DFT results

We ran LAK + Landauer transport on the asymmetric 51.7° grain boundary (6 -8 5)/(2 0 -1) (Σ25) in CsCl-type NiAl (remark: the same calculation in r2SCAN missed its lab check on pure metals' clean boundaries; may depend on the cell's size; a form of nearly equal energy has another resistance) and found that its specific resistance is 0.727 fΩ m², its mean electron reflection probability (incident from the (6 -8 5) grain) is 44.4 %, its mean electron reflection probability (incident from the (2 0 -1) grain) is 41.5 % and its Landauer conductance per area is 0.5911 ×10¹⁵ S/m². We ran LAK + Landauer transport on the fcc Cu(111) / one sheet of 2H-MoS2 / fcc Cu(111) junction (listed from the bottom up, matched at 19:12:19 surface cells, strained by up to 0.1%, each crystal's close-packed rows turned from the last one's by 7° then 7°, the two leads twinned, taking the sheet's zigzag rows) (remark: the same calculation in r2SCAN missed its lab check on sharp joins of pure metals; an idealized interface) and found that its specific resistance is 2.00 fΩ m², its mean electron reflection probability is 69.2 % and its Landauer conductance per area is 0.3454 ×10¹⁵ S/m². When the Σ11 (995)/(-3 -3 13)[1-10] asymmetric tilt grain boundary in fcc Rh is calculated with LAK + Landauer transport (remark: the same calculation in r2SCAN missed its lab check; a lower structure may exist; may depend on the cell's size), the specific resistance is 0.336 fΩ m², the mean electron reflection probability (incident from the (995) grain) is 42.5 %, the mean electron reflection probability (incident from the (-3 -3 13) grain) is 45.4 % and the Landauer conductance per area is 1.307 ×10¹⁵ S/m². We ran LAK + Landauer transport on the CsCl-type NiAl(110) / one sheet of h-BN / CsCl-type NiAl(110) junction (listed from the bottom up, matched at 9:20:9 surface cells, strained by up to 1.6%, each crystal's close-packed rows turned from the last one's by 14° then 14°, taking the sheet's zigzag rows) (remark: the same calculation in r2SCAN missed its lab check on sharp joins of pure metals; an idealized interface; a lower structure may exist) and found that its specific resistance is 35.4 fΩ m², its mean electron reflection probability is 97.3 % and its Landauer conductance per area is 0.02747 ×10¹⁵ S/m². When the Σ3 (111)[1-10] symmetric tilt grain boundary (coherent twin) in fcc Ir is calculated with PBEsol + Landauer transport (remark: the same calculation in r2SCAN missed its lab check), the specific resistance is 0.0956 fΩ m², the mean electron reflection probability is 15.5 % and the Landauer conductance per area is 1.620 ×10¹⁵ S/m². When the asymmetric 88° grain boundary (0 -1 1)/(2 3 -1) in δ-Ni2Si is calculated with r2SCAN + Landauer transport (remark: this method missed its lab check on pure metals' clean boundaries), the specific resistance is 1.73 fΩ m², the mean electron reflection probability (incident from the (0 -1 1) grain) is 51.8 %, the mean electron reflection probability (incident from the (2 3 -1) grain) is 53.8 % and the Landauer conductance per area is 0.3055 ×10¹⁵ S/m². We ran LAK + Landauer transport on the Al3Sc(111)/O/Al3Sc(111) contact (L1_2 leads, 8.1 O atoms/nm²) (bottom layer named first, in-plane close-packed rows parallel, upper lead aligned with lower lead) (remark: the same calculation in r2SCAN missed its lab check on sharp joins of pure metals; an idealized interface; a lower structure may exist) and found that its specific resistance is 2.28 fΩ m², its mean electron reflection probability is 55.1 % and its Landauer conductance per area is 0.2423 ×10¹⁵ S/m². When the Σ11 (113)[1-10] symmetric tilt grain boundary in rock-salt TiC is calculated with LAK + Landauer transport (remark: the same calculation in r2SCAN missed its lab check on pure metals' clean boundaries), the specific resistance is 19.0 fΩ m², the mean electron reflection probability is 86.1 % and the Landauer conductance per area is 0.04536 ×10¹⁵ S/m². When 7.9 Cl atoms per nm² between two CsCl-type IrAl(110) crystals (stacking from bottom to top, close-packed rows parallel) is calculated with r2SCAN + Landauer transport (remark: this method missed its lab check on sharp joins of pure metals; an idealized interface), the specific resistance is 12.0 fΩ m², the mean electron reflection probability is 78.8 % and the Landauer conductance per area is 0.06541 ×10¹⁵ S/m². We ran LDA + Landauer transport on the bcc molybdenum (110) junction containing 55.2 oxygen atoms per square nanometre at the interface (stacking from bottom to top, close-packed rows parallel) (remark: the same calculation in r2SCAN missed its lab check on sharp joins of pure metals; an idealized interface; a lower structure may exist) and found that its specific resistance is 8.81 fΩ m², its mean electron reflection probability is 91.4 % and its Landauer conductance per area is 0.1038 ×10¹⁵ S/m². When the fcc Al Σ9[1-10](552)/(-1-12) ATGB is calculated with LAK + Landauer transport (remark: the same calculation in r2SCAN missed its lab check), the specific resistance is 0.425 fΩ m², the mean electron reflection probability (incident from the (552) grain) is 35.9 %, the mean electron reflection probability (incident from the (-1-12) grain) is 37.7 % and the Landauer conductance per area is 0.8650 ×10¹⁵ S/m². We ran LAK + Landauer transport on the bcc Mo(110) / 4 atomic planes of hcp Ti(0001) / fcc Cu(111) junction (bottom-up layer order, 10:9:12 surface meshes in the common cell, largest strain 1.9%, in-plane misorientation of close-packed rows 0° between layers 1 and 2 and 29° between layers 2 and 3) (remark: the same calculation in r2SCAN missed its lab check on sharp joins of pure metals; an idealized interface) and found that its specific resistance is 5.79 fΩ m², its mean electron reflection probability (incident from the lower Mo) is 86.8 %, its mean electron reflection probability (incident from the upper Cu) is 86.6 % and its Landauer conductance per area is 0.1496 ×10¹⁵ S/m². We ran LAK + Landauer transport on the asymmetric 40.5° grain boundary (5 -14 3)/(-5 -13 6) (Σ23) in CsCl-type ScAl (remark: the same calculation in r2SCAN missed its lab check on pure metals' clean boundaries; may depend on the cell's size) and found that its specific resistance is 4.57 fΩ m², its mean electron reflection probability is 63.2 % and its Landauer conductance per area is 0.1382 ×10¹⁵ S/m². We ran r2SCAN + Landauer transport on the W(110)/WO2/W(110) heterostructure with bcc W and a melt-and-quench WO2 layer of about 7 Å (average of 3 small cells, bottom to top, close-packed directions parallel) (remark: this method missed its lab check on sharp joins of pure metals; a learned potential made the glass; the film has reacted with the leads) and found that its specific resistance is 18.4 fΩ m². We ran r2SCAN + Landauer transport on the Σ25 (430)[001] symmetric tilt grain boundary in rock-salt TiN (remark: this method missed its lab check on pure metals' clean boundaries; may not be converged) and found that its specific resistance is 0.774 fΩ m², its mean electron reflection probability is 49.2 % and its Landauer conductance per area is 0.6362 ×10¹⁵ S/m². We ran r2SCAN + Landauer transport on the hcp Ru(0001) / ~10 Å melt-quenched Ta2N / hcp Ru(0001) junction (average of 3 small cells, bottom to top, close-packed directions parallel) (remark: this method missed its lab check on sharp joins of pure metals; a learned potential made the glass; the film is partly ordered) and found that its specific resistance is 2.98 fΩ m².